compound  symmetry  case  functional  remark  result  experiment
Y2Pt2Au  Immm  -  r2SCAN meta-GGA  -  electron-phonon interaction constant lambda 0.267; mean free path l_e of conduction electrons at room temperature 10.66 nm  -
RhRuScZr  F-43m  -  r2SCAN meta-GGA  -  electron-phonon interaction constant lambda 0.160; mean free path l_e of conduction electrons at room temperature 23.02 nm  -
Ta  Im-3m  -  DFT (PBEsol)  -  electron-phonon interaction constant lambda 0.948; mean free path l_e of conduction electrons at room temperature 3.655 nm  electron–phonon coupling constant 0.73 (tunnelling)
Al7Hf  Fm-3m  keeping the HfGa7 lattice  DFT (PBEsol)  -  electron-phonon interaction constant lambda 0.640; mean free path l_e of conduction electrons at room temperature 6.333 nm  -
CuPdZn4  C2/m  -  r2SCAN meta-GGA  -  electron-phonon interaction constant lambda 0.374; mean free path l_e of conduction electrons at room temperature 13.35 nm  -
rutile IrO2  -  under uniaxial strain of +1% in the [100] direction  r2SCAN meta-GGA  -  electron-phonon interaction constant lambda 0.167; mean free path l_e of conduction electrons at room temperature 15.39 nm  -
GeSiTa  F222  -  r2SCAN meta-GGA  -  electron-phonon interaction constant lambda 0.384; mean free path l_e of conduction electrons at room temperature 7.290 nm  -
AuCa2Cu3  Cm  -  r2SCAN meta-GGA  -  electron-phonon interaction constant lambda 0.210; mean free path l_e of conduction electrons at room temperature 16.02 nm  -
GaRu2Sc  Fm-3m  -  r2SCAN meta-GGA  -  electron-phonon interaction constant lambda 0.858; mean free path l_e of conduction electrons at room temperature 2.325 nm  -
N2TaTi  Pmmn  -  r2SCAN meta-GGA  -  electron-phonon interaction constant lambda 0.473; mean free path l_e of conduction electrons at room temperature 5.065 nm  -
Heusler GeNi2Zn  -  -  DFT (PBEsol)  -  electron-phonon interaction constant lambda 0.671; mean free path l_e of conduction electrons at room temperature 5.498 nm  -
HfRh2Zn  Pmmm  on the lattice of TaRh2Zn  DFT (PBEsol)  -  electron-phonon interaction constant lambda 0.174; mean free path l_e of conduction electrons at room temperature 19.65 nm  -
SrCuZn2In  Imm2  -  r2SCAN meta-GGA  -  electron-phonon interaction constant lambda 0.502; mean free path l_e of conduction electrons at room temperature 7.340 nm  -
BaSr  Pm-3m  -  r2SCAN meta-GGA  -  electron-phonon interaction constant lambda 0.220; mean free path l_e of conduction electrons at room temperature 10.88 nm  -
Au  -  -  r2SCAN meta-GGA  -  electron-phonon interaction constant lambda 0.211; mean free path l_e of conduction electrons at room temperature 30.66 nm  electron–phonon coupling constant 0.13 (femtosecond pump-probe reflectivity)
Si3Zr2  Fdd2  -  r2SCAN meta-GGA  -  electron-phonon interaction constant lambda 0.903; mean free path l_e of conduction electrons at room temperature 2.589 nm  -
HfNZr2  Immm  -  r2SCAN meta-GGA  -  electron-phonon interaction constant lambda 0.350; mean free path l_e of conduction electrons at room temperature 6.219 nm  -
Zr3CdC  Pm-3m  on the lattice of Zr3InC  DFT (PBEsol)  -  electron-phonon interaction constant lambda 0.352; mean free path l_e of conduction electrons at room temperature 5.018 nm  -
AgHfInSn  Pmmm  -  r2SCAN meta-GGA  -  electron-phonon interaction constant lambda 0.439; mean free path l_e of conduction electrons at room temperature 8.783 nm  -
Pt2Ta  Cmcm  -  r2SCAN meta-GGA  -  electron-phonon interaction constant lambda 0.412; mean free path l_e of conduction electrons at room temperature 8.053 nm  -
YAg2In  Fm-3m  -  DFT (PBEsol)  -  electron-phonon interaction constant lambda 0.400; mean free path l_e of conduction electrons at room temperature 8.064 nm  -
Ge4MoV  C2/m  -  r2SCAN meta-GGA  -  electron-phonon interaction constant lambda 0.234; mean free path l_e of conduction electrons at room temperature 8.072 nm  -
Cu4NiRu  P4/mmm  -  r2SCAN meta-GGA  doubtful  electron-phonon interaction constant lambda 0.611  -
La2PdPt  Amm2  -  r2SCAN meta-GGA  -  electron-phonon interaction constant lambda 0.461; mean free path l_e of conduction electrons at room temperature 5.809 nm  -
ScPdAu4  C2/m  -  r2SCAN meta-GGA  -  electron-phonon interaction constant lambda 0.278; mean free path l_e of conduction electrons at room temperature 9.837 nm  -
Al2NiRu  Fm-3m  -  DFT (PBEsol)  -  electron-phonon interaction constant lambda 0.160; mean free path l_e of conduction electrons at room temperature 25.87 nm  -
IrMoTiZr  F-43m  keeping the TiTaMoIr lattice  DFT (PBEsol)  -  electron-phonon interaction constant lambda 0.712; mean free path l_e of conduction electrons at room temperature 5.085 nm  -
RuV3  Immm  -  DFT (PBEsol)  -  electron-phonon interaction constant lambda 0.310; mean free path l_e of conduction electrons at room temperature 10.66 nm  -
Mo2NbTi  F-43m  -  r2SCAN meta-GGA  -  electron-phonon interaction constant lambda 0.661; mean free path l_e of conduction electrons at room temperature 4.333 nm  -
K2NbO6Sn  Fm-3m  -  DFT (PBEsol)  doubtful  electron-phonon interaction constant lambda 0.115; mean free path l_e of conduction electrons at room temperature 7.637 nm  -
MoNbTi  Imma  -  r2SCAN meta-GGA  -  electron-phonon interaction constant lambda 0.417; mean free path l_e of conduction electrons at room temperature 4.513 nm  -
Ni3Si2Y  Cmmm  -  r2SCAN meta-GGA  -  electron-phonon interaction constant lambda 0.352; mean free path l_e of conduction electrons at room temperature 6.578 nm  -